DFT results

Calculations on a Zn atom (bonded to 4 O; 2.41 Å from the defect) at interstitial H (charge -1; as a hydroxyl; nearest metals Zn at 2.4 Å, Zn at 2.4 Å, Ga at 2.6 Å, In at 2.9 Å and In at 3.5 Å) in low-density non-crystalline InGaZnO4 (mass density 5.24 g/cm³) with r2SCAN (remark: not checked against measurements; a learned potential made the glass; it may ionize in a larger cell; metals trap two of the electrons, and in HSE06 such forms are almost never as stable as charge +1; without the cell's charged background, about 0.2 eV higher per unit of positive charge; with the core hole its sign may differ) yield a Zn 1s XPS binding energy shift (initial-state approximation) referenced to the mean of all Zn sites in the defect-free film of 0.10 eV and an initial-state zinc 1s core-electron binding energy minus that of the same atom without the defect of 0.04 eV.